According to r2SCAN+rVV10, tetragonal TaO2 (100) deposited on trigonal Mg4Nb2O9 (0001) (remark: this method failed a lab check: work of separation) has a work per unit area to separate the interface into two free surfaces of 0.691 J/m².

According to r2SCAN+rVV10, P-4m2 Si3Ge(112) [diamond structure (110)] on Fd-3m Si(110) has a work per unit area to separate the interface into two free surfaces of 3.60 J/m², a shortest interatomic distance across the interface of 2.35 Å and an interfacial dipole of -0.00185 eV.

At the r2SCAN+rVV10 level, orthorhombic YScO3 (100) deposited on cubic KHgF3 (110) shows a work per unit area to separate the interface into two free surfaces of 1.84 J/m², a shortest interatomic distance across the interface of 1.98 Å and an interfacial dipole of 0.838 eV.

At the r2SCAN+rVV10 level, orthorhombic MoO3 (100) deposited on tetragonal SnO (001) shows a work per unit area to separate the interface into two free surfaces of 0.743 J/m², a shortest interatomic distance across the interface of 2.99 Å and an interfacial dipole of 2.53 eV.

At the r2SCAN+rVV10 level, cubic Ti2C (110) deposited on cubic NaH (100) (remark: this method failed a lab check: work of separation) shows a work per unit area to separate the interface into two free surfaces of 1.33 J/m².

At the r2SCAN+rVV10 level, tetragonal Sn (110) deposited on tetragonal PaAs2 (001) shows a work per unit area to separate the interface into two free surfaces of 1.06 J/m², a shortest interatomic distance across the interface of 2.94 Å and a contact potential difference (CPD) of -0.0961 eV.

At the r2SCAN+rVV10 level, P63/mmc Zr(10-10) on Pnma TiSi(210) shows a work per unit area to separate the interface into two free surfaces of 3.67 J/m², a shortest interatomic distance across the interface of 2.64 Å and a contact potential difference (CPD) of -0.801 eV.

According to r2SCAN+rVV10, hexagonal Ti (10-11) deposited on tetragonal Bi2OS2 (001) (remark: this method failed a lab check: work of separation) has a work per unit area to separate the interface into two free surfaces of 3.55 J/m².

At the r2SCAN+rVV10 level, tetragonal Sn (101) deposited on orthorhombic PtGe2 (110) shows a work per unit area to separate the interface into two free surfaces of 1.23 J/m², a shortest interatomic distance across the interface of 2.71 Å and a contact potential difference (CPD) of 0.0681 eV.

According to r2SCAN+rVV10, cubic Pt (100) deposited on tetragonal NbGa3 (001), lattice match 3 has a work per unit area to separate the interface into two free surfaces of 5.27 J/m², a shortest interatomic distance across the interface of 2.64 Å and a contact potential difference (CPD) of 1.47 eV.

According to r2SCAN+rVV10, hexagonal Ti2AlN (0001) deposited on cubic InAs (111)A (remark: this method failed a lab check: work of separation) has a work per unit area to separate the interface into two free surfaces of 3.44 J/m².

According to r2SCAN+rVV10, tetragonal Gd2BiO2 (101) deposited on cubic Cu (111), lattice match 4 has a work per unit area to separate the interface into two free surfaces of 1.33 J/m², a shortest interatomic distance across the interface of 2.58 Å and a contact potential difference (CPD) of -1.06 eV.

At the r2SCAN+rVV10 level, cubic Cu (111) deposited on monoclinic BiSe2 (100) (remark: this method failed a lab check: work of separation) shows a work per unit area to separate the interface into two free surfaces of 1.52 J/m².

At the r2SCAN+rVV10 level, Pnma MoO3(100) on Pnma NaMgF3(010) shows a work per unit area to separate the interface into two free surfaces of 0.410 J/m², a shortest interatomic distance across the interface of 2.25 Å and an interfacial dipole of -0.856 eV.

At the r2SCAN+rVV10 level, cubic PbS (100) deposited on InSe (0001) (P-6m2), lattice match 2 shows a work per unit area to separate the interface into two free surfaces of 0.309 J/m², a shortest interatomic distance across the interface of 3.42 Å and an interfacial dipole of -0.116 eV.

At the r2SCAN+rVV10 level, cubic Cu (100) deposited on cubic ZrO2 (111), lattice match 3 (remark: this method failed a lab check: work of separation) shows a work per unit area to separate the interface into two free surfaces of 0.928 J/m².